HSE06 gives a neutral Ga-on-As antisite (Ga_As) (site 1 of 2) in Ga4As3Sb [#121] (40-atom cell, from the pure elements) (remark: doubtful: it includes the strain energy of another functional's geometry) a ΔE_f of 2.51 eV.
HSE06 gives a neutral B interstitial in Ba3Cu4P4 [P-3m1] (33-atom cell, from the pure elements) (remark: doubtful: it includes the strain energy of another functional's geometry) a ΔE_f of -0.48 eV.
r2SCAN+rVV10 gives a neutral missing Se atom (v_Se) (next to 4 Pb and 2 Sn) in Pb2SnS2Se [#6] (24-atom cell, from the pure elements) a ΔE_f of 2.29 eV.
PBEsol predicts that a neutral Ta-on-Mo antisite (Ta_Mo) (8-fold site) in Ta3WMo4 [#123] (32-atom cell, from the pure elements) has a ΔE_f of 0.45 eV.
LDA predicts that a neutral Sb-on-Se antisite (Sb_Se) (site 1 of 2) in Y6Ge2SbSe3 [#2] (36-atom cell, from the pure elements) (remark: doubtful: it includes the strain energy of another functional's geometry) has a ΔE_f of 1.44 eV.
PBEsol gives a neutral Sn-on-Te antisite (Sn_Te) (next to 1 Ag, 2 In and 3 Sn) in AgSn2InTe4 [#10] (32-atom cell, from the pure elements) a ΔE_f of 0.73 eV.
PBEsol gives a neutral missing Al atom (v_Al) (site 3 of 3) in Sc4Al3N7 [#8] (42-atom cell, from the pure elements) (remark: doubtful) a ΔE_f of 7.43 eV.
PET-OMat-S (machine-learned potential) gives a neutral Sn-on-Se antisite (Sn_Se) (next to 2 Mn, 1 Sn and 1 Zn) in MnZnSnSe4 [#74] (28-atom cell, from the pure elements) a ΔE_f of 1.29 eV.
r2SCAN+SOC predicts that the neutral C interstitial (C_i) in HfRh6Sb [#123] (32-atom cell, from the pure elements) has a ΔE_f of -0.08 eV.
PBEsol+D3(BJ) gives the neutral Li interstitial (Li_i) in Mg2CdHgTe4 [#38] (32-atom cell, from the pure elements) (remark: doubtful: it includes the strain energy of another functional's geometry) a ΔE_f of -0.19 eV.
r2SCAN+D4 predicts that the neutral Hg self-interstitial (Hg_i) in YbHg [#221] (32-atom cell, Yb-rich) (remark: doubtful: it includes the strain energy of another functional's geometry) has a ΔE_f of 3.36 eV.
r2SCAN gives a neutral Ru-on-Al antisite in MgNbRuAl [F-43m] (32-atom cell, from the pure elements) a ΔE_f of 3.32 eV.
PBEsol gives a neutral Au-on-Ca antisite (next to 2 Au and 14 Zn) in Ca3Au2Zn9 [C2/m] (28-atom cell, from the pure elements) a ΔE_f of 1.58 eV.
MACE-MPA-0+D3(BJ) (machine-learned potential) predicts that a neutral Pt vacancy in Zr2PtS6 [P-3m1] (36-atom cell, from the pure elements) has a ΔE_f of 3.69 eV.
MACE-MPA-0 (machine-learned potential) gives a neutral P-on-S antisite (P_S) in Cs3PS3 [#160] (28-atom cell, from the pure elements) a ΔE_f of 1.77 eV.
MACE-MPA-0 (machine-learned potential) gives a neutral C interstitial in ZrNb4CrC6 [P2/m] (24-atom cell, from the pure elements) (remark: not the ground state) a ΔE_f of 1.88 eV.